Crystal, Space group, Functional, Result
half-Heusler VCoSn, F-43m, r²SCAN, powder SHG coefficient 181 pm/V; maximum second-order NLO coefficient d for co-polarized fundamental and SH waves 248 pm/V; refr. index 5.247; Miller's delta 0.010 pm/V
AlPS4, I-4, r²SCAN, powder SHG coefficient 11.2 pm/V; maximum second-order NLO coefficient d for co-polarized fundamental and SH waves 15.3 pm/V; Miller's delta 0.214 pm/V